We ran PBEsol+D3(BJ) on Sb substituting for Cd in Cd2ZnO3 (space group Imm2) (1 in 10) (remark: doubtful: it includes the strain energy of another functional's geometry) and found that its ΔE_sub is 0.05 eV.

We ran HSE on substitutional Cl on the S site (Cl_{S}) (next to 3 Al and 1 Zn) in ZnAl₅S₈ (space group F4̄3m) (1/32 substitution) and found that its ΔE_sub is 0.86 eV.

When RbAuO (space group I4/mmm) is calculated with HSE, the elastic stiffness constant C44 is 7.46 GPa, the ν_VRH is 0.311, the polycrystalline P-wave velocity is 2.552 km s⁻¹, the v_t (polycrystal) is 1.337 km s⁻¹ and the elastic Debye temperature θ_D is 152.9 K.

We ran r²SCAN on CdMg₃Zn₂O₆ (space group Cm) and found that its electron effective mass is 0.29 m0.

When Ta2Re4W (space group C2/m) is calculated with r²SCAN, the mean W–neighbor distance (8 nearest neighbors) is 2.723 Å and the mean Re–neighbor distance (8 nearest neighbors) is 2.738 Å.

When Bi substituting for P in RbK2P (space group Fm-3m) (1 in 8) is calculated with DD-r2SCANH, the calculated maximum bandgap in the neighbourhood of the Fermi energy is 2.184 eV and the calculated HOMO-LUMO gap is 2.184 eV.

We ran vdW-DF on the (001) surface of Ba6Mg2In (space group Fmmm) (9.1 Å film) and found that its vacuum work function is 1.19 eV.

When neutral Mg on the Li site (Mg_{Li}) (site 1 of 2) in Li₂MgRuO₄ (space group P2/m) (32-atom supercell, referenced to the pure elements) is calculated with r²SCAN, the ΔE_f is -1.00 eV.

When Au substituting for Mg (next to 4 Ag and 4 Mg) in Mg2LaAg (space group F-43m) (1 in 16) is calculated with r2SCAN+SOC, the D(E) averaged from about 0.4 eV below to about 0.4 eV above E_F is 0.568 states/eV per atom.

When substitutional Cu on the Au site (Cu_{Au}) in Ti₆PtAu (space group Pm3̄) (1/4 substitution) is calculated with r2SCAN+SOC, the ΔE_sub is 1.56 eV.

When Sc₂Ni₆Si (space group C2/m) is calculated with r2SCAN+rVV10, the D(E) averaged from about 0.2 eV below to about 0.2 eV above E_F is 0.533 states/eV per atom.

When Mg₂NbIn (space group P4/mmm) is calculated with r2SCAN+SOC, the D(E) averaged from about 0.4 eV below to about 0.4 eV above E_F is 0.360 states/eV per atom.

We ran optPBE-vdW on the (101̄0) facet of Sc₃CoIn₃Ge₂ (space group P6̄2m) (t_film = 18.2 Å) and found that its D(E) averaged from about 0.2 eV below to about 0.2 eV above E_F is 0.417 states/eV per atom.

We ran HSE on a neutral P vacancy (site 2 of 8) in In3GaAl4P8 (space group Pm) (32-atom cell) and found that its calculated maximum bandgap in the neighbourhood of the Fermi energy is 0.475 eV and its calculated HOMO-LUMO gap is 0.000 eV.

When KRbReBr6 (space group F-43m) is calculated with DFT-LDA (remark: not the ground state; doubtful: the cell and its end members may not have kept one structure), the energy relative to the composition-weighted average of Rb₂ReBr₆ and K₂ReBr₆ in their Fm3̄m forms is 0.416 meV/atom.

We ran HSE on Mn2CoGa (space group F-43m) and found that its D(E) averaged from about 0.4 eV below to about 0.4 eV above E_F is 0.540 states/eV per atom, its spin polarization near the Fermi level is -56.87 % and its maximum site-projected spin moment is 4.226 Bohr magnetons.

When a neutral Ar interstitial defect (Arᵢ) in CaIr₂Ge₂ (space group I4/mmm) (25-atom supercell, referenced to the pure elements) is calculated with GGA-PBEsol, the ΔE_f is 6.65 eV.

When Ba₃PtO₄ (space group I4/mmm) is calculated with r²SCAN, the lattice parameter a is 6.404 Å and the unit cell dimension c is 7.106 Å.

We ran DFT-LDA on substitutional Mg on the In site (Mg_{In}) (6-fold site) in In₇Sn₃ (space group P6₃mc) (1/28 substitution) (remark: doubtful: it includes the strain energy of another functional's geometry) and found that its ΔE_sub is -0.21 eV.

When substitutional Cd on the Ti site (Cd_{Ti}) in Ti₂WMoSe₈ (space group Imm2) (1/4 substitution) is calculated with r2SCAN+D3(BJ), the D(E) averaged from about 0.4 eV below to about 0.4 eV above E_F is 0.249 states/eV per atom.

When the (100) facet of Rb₂CaSn₂Se₄ (space group C2/m) (t_film = 7.7 Å) is calculated with SevenNet-0 (machine-learned potential), the surface energy σ is 0.11 J m⁻².

When the (010) facet of AgAlS₂ (space group Pna2₁) (t_film = 3.9 Å) is calculated with DFT-LDA, the electron affinity χ is 3.80 eV.

When the (010) surface of RbVO3 (space group Pbcm) (11.3 Å film) is calculated with BLYP, the electron affinity χ is 2.85 eV.

We ran DD-r2SCANH on a neutral Zn vacancy (site 1 of 5) in Mg2CdZn5O8 (space group P3m1) (64-atom cell) and found that its calculated HOMO-LUMO gap is 1.617 eV, its cell spin magnetic moment is 2 Bohr magnetons and its maximum site-projected spin moment is 0.573 Bohr magnetons.

We ran GGA-PBEsol on substitutional Sb on the S site (Sb_{S}) (site 1 of 2) in KIrS₂ (space group R3m) (1/14 substitution) and found that its calculated maximum bandgap in the neighbourhood of the Fermi energy is 1.052 eV and its calculated HOMO-LUMO gap is 0.000 eV.

When SbAsN2O2 (space group P1) is calculated with r²SCAN, the elastic Debye temperature θ_D is 260.8 K.

When the (101̄1) facet of La₄ZnAl₂ (space group R3̄m) (t_film = 4.5 Å) is calculated with rev-vdW-DF2 (remark: doubtful: it includes the strain energy of another functional's geometry), the surface energy σ is 1.04 J m⁻².

When ScGeSe (space group P4/nmm) is calculated with GGA-PBEsol, the D(E) averaged from about 0.2 eV below to about 0.2 eV above E_F is 0.409 states/eV per atom.

When the (001) surface of MgScNi (space group Cmcm) (3.8 Å film) is calculated with r2SCAN+rVV10, the surface energy σ is 1.47 J m⁻².

When Mo substituting for Ti in NiTi (space group Pnma) (1 in 16) is calculated with HSE (remark: doubtful: it includes the strain energy of another functional's geometry), the ΔE_sub is 1.54 eV.

When the (010) facet of Pt₂B (space group Fddd) (t_film = 4.3 Å) is calculated with GGA-PBEsol (remark: doubtful), the D(E) averaged from about 0.2 eV below to about 0.2 eV above E_F is 0.651 states/eV per atom.

When the (112̄0) facet of AuCu₃Sn₂Bi₂ (space group P3m1) (t_film = 4.3 Å) is calculated with GGA-PBEsol (remark: doubtful), the D(E) averaged from about 0.2 eV below to about 0.2 eV above E_F is 0.386 states/eV per atom.